Simulation summary

cubic Co$_{2}$FeAl(110) on top of orthorhombic CaSnO$_{3}$(001) by r²SCAN+rVV10 -> minimum distance across the interface d$_{min}$ 1.85 Å, potential step due to the interface dipole 1.28 eV
cubic LuRh$_{2}$(100) on top of tetragonal Cu$_{2}$WS$_{4}$(001) by r²SCAN+rVV10 -> minimum distance across the interface d$_{min}$ 2.31 Å, potential step due to the interface dipole -0.240 eV
P6/mmm YCu5(0001) on F-43m AlSb(111)B, fit 2 by r²SCAN+rVV10 -> minimum distance across the interface d$_{min}$ 2.55 Å, potential step due to the interface dipole -1.00 eV
cubic Co$_{2}$MnGe(110) on top of cubic SrTiO$_{3}$(110) by r²SCAN+rVV10 -> minimum distance across the interface d$_{min}$ 1.86 Å, potential step due to the interface dipole 0.668 eV
hexagonal Dy(10-10) on top of cubic KMgF$_{3}$(100) by r²SCAN+rVV10 -> minimum distance across the interface d$_{min}$ 2.29 Å, potential step due to the interface dipole 1.13 eV
cubic AuZn(100) on top of hexagonal AlN(10-10), coincidence cell 2 by r²SCAN+rVV10 -> minimum distance across the interface d$_{min}$ 1.97 Å, potential step due to the interface dipole -0.0967 eV
F-43m BeS(110) on I-42d SiO2(110) by r²SCAN+rVV10 -> minimum distance across the interface d$_{min}$ 1.47 Å
tetragonal ZrAl$_{3}$(001) on top of cubic ZnGa$_{2}$O$_{4}$(100) by r²SCAN+rVV10 -> minimum distance across the interface d$_{min}$ 1.83 Å, potential step due to the interface dipole -0.907 eV
hexagonal Pd$_{2}$Si(10-10) on top of cubic BeS(110) by r²SCAN+rVV10 -> minimum distance across the interface d$_{min}$ 2.35 Å, potential step due to the interface dipole -0.188 eV
orthorhombic Pd$_{2}$B(101) on top of cubic ZnGa$_{2}$O$_{4}$(111) by r²SCAN+rVV10 -> minimum distance across the interface d$_{min}$ 2.15 Å, potential step due to the interface dipole 1.26 eV
P4/mbm Mo3B2(100) on Fd-3m C(111), fit 3 by r²SCAN+rVV10 -> minimum distance across the interface d$_{min}$ 1.62 Å
hexagonal Zr(0001) on top of hexagonal Si$_{3}$N$_{4}$(10-10) by r²SCAN+rVV10 -> minimum distance across the interface d$_{min}$ 2.11 Å, potential step due to the interface dipole -0.545 eV
tetragonal Hf$_{5}$Te$_{4}$(110) on top of cubic Na$_{2}$O(110) by r²SCAN+rVV10 -> minimum distance across the interface d$_{min}$ 1.96 Å, potential step due to the interface dipole 2.09 eV
Fm-3m Au(111) on P212121 GeF2(101) by r²SCAN+rVV10 -> minimum distance across the interface d$_{min}$ 2.50 Å, potential step due to the interface dipole 0.651 eV
Pmmn Cu3Sn(001) on Pm-3m BaZrO3(100) by r²SCAN+rVV10 -> minimum distance across the interface d$_{min}$ 2.17 Å, potential step due to the interface dipole 3.16 eV
hexagonal Co(0001) on top of cubic AlSb(111)B, coincidence cell 2 by r²SCAN+rVV10 -> minimum distance across the interface d$_{min}$ 2.40 Å, potential step due to the interface dipole -0.140 eV